amorphous Ga-Zn mixed oxide with a molar Ga-to-Zn ratio of 5:1, O atom (bonded to 3 Ga at 1.89 to 1.92 Å), defect-free, quenched sample 8
functional: LAK on r2SCAN geometries
remark: such values missed their lab check; a learned potential made the glass
nuclear quadrupole coupling constant C_Q of ¹⁷O: 5.43 MHz

a-InGaZnO (In:Ga:Zn = 2:1:2), O atom (bonded to 1 In, 1 Ga and 2 Zn; 3.21 Å from the defect) at an O vacancy holding one H (charge +1; as H on metal; the missing O was bonded to 2 In and 1 Ga; nearest metals In at 2.0 Å, Ga at 2.0 Å, In at 2.1 Å, Ga at 3.2 Å and Zn at 3.6 Å)
functional: HSE06 on r2SCAN geometries
remark: such values missed their lab check; a learned potential made the glass; includes a lasting rearrangement of the glass
nuclear quadrupole coupling constant C_Q of ¹⁷O: 2.52 MHz

amorphous In-Ga mixed oxide with a molar In-to-Ga ratio of 2:1, O atom (bonded to 1 In and 2 Ga; 2.71 Å from the defect) at interstitial H (charge -1; as a hydroxyl; nearest metals In at 2.6 Å, In at 2.6 Å, In at 2.6 Å, Ga at 2.8 Å and In at 2.9 Å)
functional: LAK on r2SCAN geometries
remark: such values missed their lab check; a learned potential made the glass; it may ionize in a larger cell; metals trap two of the electrons, and in HSE06 such forms are almost never as stable as charge +1
nuclear quadrupole coupling constant C_Q of ¹⁷O: 4.33 MHz

a-InGaZnO (In:Ga:Zn = 1:4:1), O atom (bonded to 2 Ga and 1 Zn; 2.76 Å from the defect) at an O vacancy with one H 3.1 Å away (charge -1; as H on metal; the missing O was bonded to 3 Ga; the metals nearest to the vacant site are Ga at 1.6 Å, Ga at 2.3 Å, Ga at 2.6 Å, Ga at 3.0 Å and Zn at 3.2 Å)
functional: HSE06 on r2SCAN geometries
remark: such values missed their lab check; a learned potential made the glass; it may ionize in a larger cell; metals trap two of the electrons, and in HSE06 such forms are almost never as stable as charge +1; includes a lasting rearrangement of the glass
nuclear quadrupole coupling constant C_Q of ¹⁷O: -5.97 MHz

amorphous Ga-Zn oxide (Ga:Zn = 2:1), O atom (bonded to 3 Ga; 3.24 Å from the defect) at interstitial H (charge -1; as a hydroxyl; nearest metals Ga at 2.5 Å, Ga at 2.7 Å, Ga at 3.1 Å, Ga at 3.3 Å and Ga at 3.3 Å)
functional: HSE06 on r2SCAN geometries
remark: such values missed their lab check; a learned potential made the glass; metals trap two of the electrons; includes a lasting rearrangement of the glass
nuclear quadrupole coupling constant C_Q of ¹⁷O: 6.02 MHz

amorphous In-Ga-Zn oxide (In:Ga:Zn = 10:1:1), O atom (bonded to 2 In and 1 Zn; 3.46 Å from the defect) at an O vacancy holding two H (charge 0; as two H on metals; the missing O was bonded to 2 In and 1 Ga; nearest metals In at 1.8 Å, In at 2.1 Å, Ga at 2.9 Å, In at 3.2 Å and In at 3.5 Å)
functional: r²SCAN
remark: such values missed their lab check; a learned potential made the glass
nuclear quadrupole coupling constant C_Q of ¹⁷O: 4.22 MHz
electric-field-gradient (EFG) asymmetry η: 0.14

amorphous In-Zn mixed oxide with a molar In-to-Zn ratio of 1:2, O atom (bonded to 1 In and 3 Zn; 2.96 Å from the defect) at an O vacancy with one H 2.6 Å away (charge -1; as H on metal; the missing O was bonded to 2 In and 1 Zn; the metals nearest to the vacant site are Zn at 1.7 Å, In at 1.7 Å, In at 1.9 Å, In at 3.2 Å and Zn at 3.7 Å)
functional: r²SCAN
remark: such values missed their lab check; a learned potential made the glass; metals trap two of the electrons, and in HSE06 such forms are almost never as stable as charge +1
nuclear quadrupole coupling constant C_Q of ¹⁷O: -2.70 MHz
electric-field-gradient (EFG) asymmetry η: 0.52

amorphous In-Zn mixed oxide with a molar In-to-Zn ratio of 1:3, O atom (bonded to 1 In and 3 Zn at 1.98 to 2.27 Å), defect-free, quenched sample 5
functional: LAK on r2SCAN geometries
remark: such values missed their lab check; a learned potential made the glass
nuclear quadrupole coupling constant C_Q of ¹⁷O: -2.09 MHz

a-InGaZnO (In:Ga:Zn = 2:3:1), O atom (bonded to 1 In and 2 Ga; 2.87 Å from the defect) at an O vacancy holding two H (charge +2; as one H on metal and a hydroxyl; the missing O was bonded to 1 In, 2 Ga and 1 Zn; nearest metals Ga at 1.8 Å, Ga at 2.3 Å, In at 2.4 Å, Zn at 2.8 Å and Ga at 3.4 Å)
functional: r²SCAN
remark: such values missed their lab check; a learned potential made the glass
nuclear quadrupole coupling constant C_Q of ¹⁷O: 6.06 MHz
electric-field-gradient (EFG) asymmetry η: 0.46

amorphous In-Ga mixed oxide with a molar In-to-Ga ratio of 1:5, O atom (bonded to 1 In and 2 Ga; 2.94 Å from the defect) at an O vacancy holding one H (charge -1; as H on metal; the missing O was bonded to 1 In and 2 Ga; nearest metals Ga at 1.3 Å, Ga at 1.8 Å, In at 2.4 Å, Ga at 3.1 Å and Ga at 3.6 Å)
functional: r²SCAN
remark: such values missed their lab check; a learned potential made the glass; the structure isn't a minimum in HSE06; it may ionize in a larger cell; metals trap two of the electrons, and in HSE06 such forms are almost never as stable as charge +1
nuclear quadrupole coupling constant C_Q of ¹⁷O: 5.01 MHz
electric-field-gradient (EFG) asymmetry η: 0.43

amorphous In-Zn mixed oxide with a molar In-to-Zn ratio of 2:1, O atom (bonded to 1 In and 3 Zn; 3.44 Å from the defect) at an O vacancy (charge +2; the missing O was bonded to 4 In; nearest metals In at 2.4 Å, In at 2.5 Å, In at 2.5 Å, In at 2.7 Å and Zn at 3.5 Å)
functional: HSE06 on r2SCAN geometries
remark: such values missed their lab check; a learned potential made the glass
nuclear quadrupole coupling constant C_Q of ¹⁷O: 2.63 MHz

amorphous Ga-Zn mixed oxide with a molar Ga-to-Zn ratio of 1:5, O atom (bonded to 1 Ga and 3 Zn; 2.80 Å from the defect) at an O vacancy (charge 0; the missing O was bonded to 1 Ga and 2 Zn; nearest metals Zn at 1.6 Å, Zn at 1.6 Å, Ga at 2.4 Å, Zn at 2.7 Å and Zn at 2.8 Å)
functional: LAK on r2SCAN geometries
remark: such values missed their lab check; a learned potential made the glass
nuclear quadrupole coupling constant C_Q of ¹⁷O: -2.72 MHz